Calculated properties

Fm-3m Al(111) on Fd-3m Ca2Nb2O7(110) was studied in r2SCAN+rVV10, where its shortest nearest-neighbour distance across the interface equals 1.83 angstrom and its interfacial dipole equals 0.688 eV.

Pnma InSbS3(001) on a F-43m aluminum phosphide (100) substrate was studied in r2SCAN+rVV10, where its shortest nearest-neighbour distance across the interface equals 2.10 angstrom and its interfacial dipole equals -0.475 eV.